Computed values

Within r2SCAN+D3(BJ)-ATM, Sr2AlAsO6 in #225 (-1% uniaxial strain parallel to [111]) is found to have an energy relative to the unstrained cell of 1.363 meV/atom and a uniaxial stress, positive in tension of -4.122 GPa.
MgCd5Te6 in C222 (+1.5% shear strain between [010] and [001]) was studied in SevenNet-l3i5 (machine-learned potential), where its energy relative to the unstrained cell equals 0.411 meV/atom and its shear stress equals 0.243 GPa.
Mg2Zn2SSe3 in P3m1 (+2% uniaxial strain along [11-20]) was studied in SevenNet-0 (machine-learned potential), where its energy relative to the unstrained cell equals 1.572 meV/atom and its uniaxial stress, positive in tension equals 1.024 GPa.
GeS2 in I-42d (+2.4% biaxial strain in the (110) plane) was studied in GGA-PBEsol, where its energy relative to the unstrained cell equals 3.487 meV/atom and its mean in-plane stress, positive in tension equals 0.978 GPa.
Within r2SCAN+rVV10, ordered Sc0.5Ga0.5N in #166 (uniaxially strained by +2% along [0001], zero transverse strain) is found to have an energy relative to the unstrained cell of 5.731 meV/atom and a uniaxial stress, positive in tension of 8.869 GPa.
InSb-I (ε_biax = +1.5% in the (111) plane) was studied in vdW-DF3-opt1, where its energy relative to the unstrained cell equals 3.531 meV/atom and its mean in-plane stress, positive in tension equals 1.209 GPa.
Rb2LiAlF6 in P-3m1 (-2% biaxial strain in the (11-20) plane) was studied in GGA-PBEsol, where its energy relative to the unstrained cell equals 2.553 meV/atom and its mean in-plane stress, positive in tension equals -1.455 GPa.
MgSc2GeO6 in #164 (ε_biax = -1.6% in the (0001) plane) was studied in LDA, where its energy relative to the unstrained cell equals 3.764 meV/atom and its mean in-plane stress, positive in tension equals -3.361 GPa.
Within optB86b-vdW, ordered SrS0.5Se0.5 in #123 (ε_biax = -2.25% in the (110) plane, all other strains zero) is found to have an energy relative to the unstrained cell of 13.34 meV/atom and a mean in-plane stress, positive in tension of -3.422 GPa.
SrPdH4 in #71 (applied [001]–[100] shear of +1.5%) was studied in vdW-DF2, where its energy relative to the unstrained cell equals 0.025 meV/atom and its shear stress equals 0.039 GPa.
Within MEAM (force field), L12 MnNi3 in Pm-3m (-1.6% biaxial strain in the (001) plane) is found to have an energy relative to the unstrained cell of 3.999 meV/atom and a mean in-plane stress, positive in tension of -3.645 GPa.
Within GGA-PBEsol, ZnAl2O4 spinel in Fd-3m (-2.25% uniaxial strain along [111], other dimensions held) is found to have an energy relative to the unstrained cell of 5.920 meV/atom and a uniaxial stress, positive in tension of -9.009 GPa.